{"formula": "Sb₂S₆O₂₁", "sg": "P-1", "xc": "hybrid DFT (HSE06)", "theoretical 1L band gap [eV]": 6.01}
{"formula": "BiTe2", "sg": "C2/m", "xc": "r2SCAN+rVV10", "theoretical 1L band gap [eV]": 0.92, "theoretical minimum direct band gap of the monolayer [eV]": 1.29, "theoretical SOC-included band gap Eg of the monolayer [eV]": 0.47}
{"formula": "nickel silicate hydroxide", "sg": "P31m", "xc": "r2SCAN+U+rVV10", "theoretical 1L band gap [eV]": 2.58}
{"formula": "HfTeS", "sg": "P3m1", "xc": "hybrid DFT (HSE06)", "theoretical 1L band gap [eV]": 0.46}
{"formula": "InCl", "sg": "Cmcm", "xc": "hybrid DFT (HSE06)", "theoretical 1L band gap [eV]": 3.62}
{"formula": "SbOF", "sg": "Pnma", "xc": "hybrid DFT (HSE06)", "theoretical 1L band gap [eV]": 4.48}
{"formula": "SnAu₂S₃", "sg": "Cmc2₁", "xc": "hybrid DFT (HSE06)", "theoretical 1L band gap [eV]": 2.33}
{"formula": "CaAu2SnSe4", "sg": "I222", "xc": "r2SCAN+rVV10", "theoretical 1L band gap [eV]": 2.52, "theoretical minimum direct band gap of the monolayer [eV]": 2.74, "theoretical SOC-included band gap Eg of the monolayer [eV]": 2.37}
{"formula": "AuPS₂", "sg": "Pm", "xc": "hybrid DFT (HSE06)", "theoretical 1L band gap [eV]": 1.68}
{"formula": "chromium diselenide", "sg": "P6₃/mmc", "xc": "hybrid DFT (HSE06)", "theoretical 1L band gap [eV]": 0.56}
{"formula": "SnSe", "sg": "Pnma", "xc": "r2SCAN+rVV10", "theoretical 1L band gap [eV]": 1.39, "theoretical minimum direct band gap of the monolayer [eV]": 1.55, "theoretical SOC-included band gap Eg of the monolayer [eV]": 1.30}
{"formula": "Ti₂MnS₆", "sg": "C2/m", "xc": "hybrid DFT (HSE06)", "theoretical 1L band gap [eV]": 0.70}
{"formula": "ULiBr₄", "sg": "C2/m", "xc": "hybrid DFT (HSE06)", "theoretical 1L band gap [eV]": 2.43}
{"formula": "molybdenum difluoride dioxide", "sg": "Pmc2₁", "xc": "r2SCAN+rVV10", "remark": "The exfoliation energy lies outside the usual range, so it may be wrong", "theoretical 1L band gap [eV]": 3.04, "theoretical minimum direct band gap of the monolayer [eV]": 3.67}
{"formula": "TiAuF₆", "sg": "P-1", "xc": "hybrid DFT (HSE06)", "theoretical 1L band gap [eV]": 3.03}
{"formula": "PuNaBr₄", "sg": "C2/m", "xc": "hybrid DFT (HSE06)", "theoretical 1L band gap [eV]": 3.47}